DFT results

At the GGA-PBEsol level, YCu₇O₁₂ (space group Im3̄) shows an enthalpy of formation of -0.9 eV atom⁻¹. At the HSE06+D3(BJ) level, AuCl3 (space group P21/c) (remark: doubtful: it includes the strain energy of another functional's geometry) shows an enthalpy of formation of -0.3 eV atom⁻¹. When AuCl3 (P21/c) is measured, the formation enthalpy is -28.3 kcal/mol (298 K). According to r²SCAN, BiSbOSe2 (space group Cmc21) has an enthalpy of formation of -0.6 eV atom⁻¹. At the r2SCAN+rVV10 level, InSnCrCl₆ (space group P3) shows an enthalpy of formation of -1.3 eV atom⁻¹. At the MACE-MPA-0 (machine-learned potential) level, Cu₅Sn (space group Cmmm) shows an enthalpy of formation of 0.0 eV atom⁻¹. According to AM05, Ag₅Cu (space group P4/mmm) has an enthalpy of formation of 0.0 eV atom⁻¹. According to r2SCAN+D3(BJ), C₈H₉N₃O₂Se₂ (space group P1̄) has an enthalpy of formation of 0.0 eV atom⁻¹. According to DFT-LDA, C₄₈H₂₀I₄ (space group P1̄) has an enthalpy of formation of 0.0 eV atom⁻¹. According to optB88-vdW, RuCu₃Al₄ (space group P4/mmm) (remark: doubtful: it includes the strain energy of another functional's geometry) has an enthalpy of formation of -0.3 eV atom⁻¹. At the r²SCAN level, Pb₂CdSTe₂ (space group I4/mmm) shows an enthalpy of formation of -0.5 eV atom⁻¹. According to PET-OMat-S (machine-learned potential), AgCuHgGeS₄ (space group Ama2) has an enthalpy of formation of -0.2 eV atom⁻¹. According to MACE-MPA-0 (machine-learned potential), In₅Ga₂AlN₈ (space group P3m1) has an enthalpy of formation of -0.2 eV atom⁻¹. According to SevenNet-l3i5 (machine-learned potential), NiAg5 (space group Cmmm) has an enthalpy of formation of 0.1 eV atom⁻¹. At the TM level, In₄AlAsSb₄ (space group R3m) shows an enthalpy of formation of 0.0 eV atom⁻¹. According to r2SCAN+D3(BJ), Se3S (space group C2) (C2 order with 0% unlike pairs) has an enthalpy of formation of 0.0 eV atom⁻¹. At the GGA-PBEsol level, Ru2CoNiSi4 (space group Cmmm) shows an enthalpy of formation of -0.5 eV atom⁻¹. According to HSE, Cs₂RbTaS₂Se₂ (space group Cmm2) has an enthalpy of formation of -1.3 eV atom⁻¹. At the GGA-PBEsol level, ZrTiCo2 (space group P42/mmc) shows an enthalpy of formation of -0.3 eV atom⁻¹. At the SevenNet-l3i5 (machine-learned potential) level, Pd₃Sn₇ (space group Im3̄m) shows an enthalpy of formation of -0.3 eV atom⁻¹. At the DFT-LDA level, Ti₂Ni₄CdGa (space group P4/mmm) shows an enthalpy of formation of -0.3 eV atom⁻¹. At the GGA-PBEsol level, NbIr₂Al (space group Fm3̄m) shows an enthalpy of formation of -0.5 eV atom⁻¹. At the GGA-PBEsol level, Ti₆Cd₂P (space group P6̄2m) shows an enthalpy of formation of -0.3 eV atom⁻¹. According to PET-OMat-S (machine-learned potential), YbPt₃B₂ (space group P6/mmm) has an enthalpy of formation of -0.6 eV atom⁻¹. At the HSE level, IrRuNi₄Al₆ (space group I4mm) shows an enthalpy of formation of -0.8 eV atom⁻¹.